Calculated properties

DFT (r2SCAN) gives calcium hopping between interstitial positions in In2O3 (bixbyite, q = +2) (remark: this method missed its lab check) a migration barrier (in all three dimensions) of 1.43 eV. RPA+ on HSE06's orbitals predicts that vacancy-mediated oxygen self-diffusion in Y2O3 (bixbyite, q = +2) (remark: not checked against measurements) has a migration barrier (one hop, over the third shortest distance, 3.12 Å) of 0.55 eV. r2SCAN on a learned potential's paths predicts that vacancy-mediated nitrogen self-diffusion in AlTi2N in P6_3/mmc, No. 194 (path: the easiest) has a migration barrier of 3.62 eV. RPA+ on HSE06's orbitals gives hydrogen hopping between interstitial positions in HfO2 (polar orthorhombic, q = -1) (remark: this method missed its lab check) a migration barrier (along [1 0 0]) of 0.78 eV. r2SCAN on a learned potential's paths predicts that vacancy-mediated copper self-diffusion in monoclinic Cu2SiS3 (ion charge: 1, path: the easiest) has a migration barrier of 0.66 eV. hybrid DFT (HSE06) predicts that Cl migration by the vacancy mechanism in Ga2O3 in C2/m (β-phase, on O's site, paired with a vacancy of O, charge +1) has a migration barrier (along [0 1 0]) of 3.94 eV and a top of the highest hop in which the guest moves of 3.25 eV. RPA+ on r2SCAN's orbitals gives sulfur hopping between interstitial positions in ZnSe (zinc-blende, q = 0) (remark: this method missed its lab check) a migration barrier (in all three dimensions) of 0.35 eV. r2SCAN on a learned potential's paths gives fluorine hopping between interstitial positions in α-AlF3 in R-3c, No. 167 (ion charge: -1, path: the easiest) a migration barrier of 0.14 eV. hybrid DFT (HSE06) gives titanium hopping between interstitial positions in GeO2 in P4_2/mnm, No. 136 (rutile, q = +4) (remark: In r2SCAN a form with the displaced host atom further from the guest, or the host further rearranged, lies up to 0.3 eV below the lowest compact form) a migration barrier (along [0 0 1]) of 0.91 eV. DFT (r2SCAN) predicts that aluminum hopping between interstitial positions in HfSiO4 in I4_1/amd, No. 141 (zircon-type, q = +1) has a migration barrier (in all three dimensions) of 1.76 eV. DFT (r2SCAN) gives boron hopping between interstitial positions in SiC (4H, q = +3) (remark: this method missed its lab check) a migration barrier (within the (0 0 1) plane) of 1.39 eV. HSE06 on a learned potential's paths predicts that vacancy-mediated calcium self-diffusion in ZrCaGeO5 in P-1, No. 2 (ion charge: 2, path: the easiest) has a migration barrier of 2.12 eV. HSE06 on a learned potential's paths gives calcium hopping between interstitial positions in calcium ferrite-type Al2CaO4 (ion charge: 2, path: the easiest) a migration barrier of 2.77 eV. HSE06 on a learned potential's paths gives vacancy-mediated oxygen self-diffusion in TiZrBa2O6 in Fm-3m, No. 225 (ion charge: -2, path: the easiest) a migration barrier of 0.66 eV. DFT (r2SCAN) gives boron hopping between interstitial positions in Si2N2O (orthorhombic, q = -1) (remark: this method missed its lab check) a migration barrier (within the (0 0 1) plane) of 3.39 eV. r2SCAN on a learned potential's paths predicts that vacancy-mediated chromium self-diffusion in bcc Cr (path: the easiest) has a migration barrier of 1.83 eV.